First-principles data

| Compound | Space group | Case | Functional | Remark | Result |
|---|---|---|---|---|---|
| Si–H hydrolysis of SiF<sub>3</sub>-H (aqueous, NH<sub>3</sub>-assisted) | - | 3 further explicit waters, etchant at 1 mol/L, associative path | ωB97M-V/SMD//B3LYP-D4 | this method missed its lab check | relative Gibbs energy of the pre-reactive complex (25 °C, separated reactants as zero) 33.0 kJ/mol; ΔG(INT1, adduct) at 25 °C relative to separated reactants -42.5 kJ/mol; ΔG of TS2 vs. separated reactants (Si–O formation, 25 °C) -5.6 kJ/mol; G<sub>rel</sub> of intermediate 2 (adduct, 25 °C, reference: reactants at infinite separation) -9.4 kJ/mol; Gibbs energy of the third transition state relative to the separated reactants (Si-H breaks and 3 H transfers, 25 °C) 49.7 kJ/mol; ΔG(separated reactants → product complex) at 25 °C -125.3 kJ/mol |
| hydroxylated monoclinic HfO2(-111), with 2.3 terminal OH and 2.3 bridging OH per nm² | - | C atom (bonded to H and 2 C; one of 3 alike) of intact adsorbed pyridine, coverage 0.76 per nm² | PBEsol ΔSCF on r2SCAN+rVV10 geometries | not checked against measurements | core-level C 1s binding-energy shift relative to C bonded to H and 2 C in gaseous pyridine, a mean over 3 such atoms -0.09 eV |
| CH<sub>2</sub>CCH* dissociation into CH<sub>2</sub>C* and CH* on Pt(111) | - | - | RPBE//rev-vdW-DF2 | the barrier may be far too high, as the top wasn't joined to the reactant; no saddle, as the path falls straight to the products | energy barrier of the proposed pathway from the adsorbed reactant 1.13 eV |
| clean MgO(100) | - | ordered monolayer of the alcohol C10H5F17O (R-OH → RO* + H*, R = 1H,1H,2H,2H-perfluorodecyl, H* on a surface anion), 2.84 molecules per nm², 1 per cell | optB88-vdW on rev-vdW-DF2 geometries | this kind of calculation missed its lab check; such changes were mostly too negative; protons moved, so the layer isn't quite the equation's product | vacuum level shift ΔE<sub>vac</sub> on coating, excluding band bending 0.09 eV |
| monoclinic ZrO2 | P21/c | Ta on Zr's site next to interstitial O, charge 0, spin 1/2, about C1 symmetry, nucleus: Zr with 8 O at 2.08 to 2.36 Å, 2.11 Å from the atom with the most spin | PBEsol on HSE06 geometries | this charge is never the stable one | quadrupolar coupling constant of ⁹¹Zr 26.1 MHz; integrated spin magnetization in the atom's Voronoi volume -0.013 electrons |
| 4H-silicon carbide | - | Ir interstitial (Ir<sub>i</sub>), 4H polytype, charge 0, spin 1/2, about C1 symmetry, nucleus: Si with 3 C at 1.81 to 2.03 Å and 1 Ir at 2.14 Å, 2.87 Å from the atom with the most spin | HSE06 | the isotropic part lacks core polarization | ²⁹Si principal hyperfine coupling constant (smallest in magnitude) -63.6 MHz; median-magnitude eigenvalue of A(²⁹Si) -65.2 MHz; ²⁹Si principal hyperfine coupling constant of largest magnitude -76.6 MHz |
| Si-for-C substitution in the near-interface region of the Al<sub>2</sub>O<sub>3</sub>/4H-SiC(0001) stack | - | 0.5 Å into the 4H-SiC from interface 2, the C face, (000-1), of 4H-SiC against Al2O3, at a site bonded to 1 O + 3 Si | HSE06 | one site in one model; not converged with the cell's size; this method missed its lab check | (+2/+1) charge transition level above the VBM of 4H-SiC 0.18 eV; E<sub>CBM</sub> − ε(+2/+1) in 4H-SiC 2.95 eV; (+2/+1) charge transition level above the VBM of amorphous Al<sub>2</sub>O<sub>3</sub> 2.64 eV; conduction band minimum of amorphous Al<sub>2</sub>O<sub>3</sub> minus the (+2/+1) charge transition level 2.80 eV; (+1/0) charge transition level above the VBM of 4H-SiC 0.54 eV; E<sub>CBM</sub> − ε(+1/0) in 4H-SiC 2.60 eV |
| niobium nitride (NbN) | P-6m2 | dissolved Fe, rich limits set by the pure elements or spontaneous vacancies, ignoring other compounds | PBEsol on r2SCAN geometries | not checked against measurements | Nb-rich equilibrium activation enthalpy of interstitial diffusion, with its most stable site as the zero of energy 6.47 eV; N-rich equilibrium activation enthalpy of interstitial diffusion, with its most stable site as the zero of energy 9.13 eV |
| LaCl3(10-10) | - | ligand transfer Cl* + HI → I* + HCl, which hands I to a top La atom (originally bonded to 8 Cl), 1.96 nm² cell | r2SCAN+rVV10 | the saddle covers only part of the step; the saddle may be that of another motion | I-La separation at the saddle point (bond formed in the reaction) 3.22 Å; H-Cl separation at the saddle point (bond formed in the reaction) 1.55 Å; H-I separation at the saddle point (bond broken in the reaction) 1.90 Å; Cl–La separation at the saddle point (shortest of 3 bonds broken in the reaction) 2.83 Å; Cl–La separation at the saddle point (longest of 3 bonds broken in the reaction) 4.53 Å; ω<sub>imag</sub> at the TS, lower bound on its absolute value 29 cm⁻¹ |
| CH2CH2I adsorbed on Ru(0001) precovered with 11.8 F per nm² | - | 1.02 nm² cell | r2SCAN+rVV10//rev-vdW-DF2 | the same calculation in rev-vdW-DF2 missed its lab check on clean surfaces | formation energy (gas-phase references: CH<sub>4</sub>, HI, H<sub>2</sub>) 1.58 eV |
| α-cristobalite SiO<sub>2</sub>(101) surface with 4.9 single silanol groups per nm² | - | band of the bend of OH bonded to Si (mixed with the Si-O stretch of OH bonded to Si; motion of the slab's own bonds; the lower in wavenumber of 2 such; one mode per cell) at the reacting site before the step Zn-O-H* + Hf(NMe2)4 → Zn-O-Hf(NMe2)3* + HNMe2 (earlier: ZnMe2 binds at O-H and loses Me as CH4, then H2O replaces the grafted group's Me with OH, releasing CH4), 1.6 nm² cell | rev-vdW-DF2 | not checked against measurements | I<sub>IR</sub> per cell (E ⊥ surface) 3.2 km/mol |
| uncovered (110) face of tungsten | - | I atom (bonded to Si, and to W of the surface; one of 2 alike) of intact adsorbed SiH2I2, coverage 0.88 per nm² | PBEsol ΔSCF on r2SCAN+rVV10 geometries | not checked against measurements; at best metastable, as a reacted form is lower | I 3d5/2 binding energy shift relative to I bonded to Si in gas-phase SiH<sub>2</sub>I<sub>2</sub> (work function of the adsorbate-free surface added) -2.09 eV |
| Al(N(CH3)2)3 adsorbed on Al-terminated θ-CuAl2(001) precovered with 3.8 N(CH3)2 per nm² | - | 1.83 nm² cell | r2SCAN+rVV10//rev-vdW-DF2 | a rough estimate, and no saddle | energy required to push the molecule through the adsorbed layer, relative to the gas 0.11 eV |
| hydroxylated rutile SnO<sub>2</sub>(110) with 4.7 terminal and 4.7 bridging OH per nm² | - | C atom (in CH3O3S; bonded to 3 H and S) of the adsorbed product of the step OH* + MeSO3H → O3SMe* + H2O, coverage 0.78 per nm² | r2SCAN ΔSCF on r2SCAN+rVV10 geometries | not checked against measurements; the product may have lower forms | C 1s core-level shift (CLS) referenced to C with 3 H and one S as bonded neighbors in the free methanesulfonic acid molecule -1.45 eV; initial-state part of the C 1s shift (relative to C bonded to 3 H and S in gaseous MeSO3H) -0.40 eV; final-state (screening) part of the C 1s shift (relative to C bonded to 3 H and S in gaseous MeSO3H) -1.05 eV |
| amorphous GaZnO_x (Ga/Zn = 5/1) | - | O atom (bonded to 3 Ga at 1.86 to 1.99 Å), defect-free, quenched sample 5 | HSE06 on r2SCAN geometries | such values missed their lab check; a learned potential made the glass | ¹⁷O quadrupolar coupling constant C_Q 5.87 MHz |
| monoclinic gallium oxide | - | Ca-Fe pair (Ca<sub>Ga</sub>–Fe<sub>Ga</sub>), charge +1, spin 3/2, on the Ga site with 6 O at a mean 2.00 Å and the Ga site with 6 O at a mean 2.00 Å, about C1 symmetry, nucleus: O with 1 Fe at 1.87 Å and 2 Ga at 1.89 to 1.93 Å, 1.87 Å from the atom with the most spin | PBEsol on HSE06 geometries | the ground state is unsure | ¹⁷O isotropic hyperfine coupling constant -4.37 MHz; ¹⁷O anisotropic HFCC A<sub>aniso</sub> (A∥ = A<sub>iso</sub> + 2A_aniso) -5.42 MHz; ¹⁷O C<sub>Q</sub> 6.29 MHz; integrated spin magnetization in the atom's Voronoi volume 0.100 electrons |